Compound & Symmetry & Functional & Density of states at the Fermi level [per eV per atom] \\
\hline
Mg3Pt2Al & Fd-3m & r2SCAN meta-GGA & 0.37 \\
ScGaAl2 intermetallic & P4/mmm & r2SCAN meta-GGA & 0.30 \\
Hf3Ti4Bi2 intermetallic & C2/m & r2SCAN meta-GGA & 0.68 \\
Cu9SbAs2S12 & I-42m & r2SCAN meta-GGA & 0.062 \\
Sc6CuAl5 intermetallic & Cmmm & r2SCAN meta-GGA & 0.51 \\
Mg2Fe3O8 & C2/m & r²SCAN+U & 0.17 \\
CuHfGeAs & P4/nmm & r2SCAN meta-GGA & 0.13 \\
η-carbide Co3Mo3C & - & r2SCAN meta-GGA & 0.91 \\
TiTaMnRh & P4mm & r2SCAN meta-GGA & 0.77 \\
Ca4PtAg3 & Pm & r2SCAN meta-GGA & 0.45 \\
Mg2Pd2In intermetallic & R-3m & r2SCAN meta-GGA & 0.34 \\
zirconium aluminum tin nitride Zr4AlSnN2 & P-6m2 & r2SCAN meta-GGA & 0.38 \\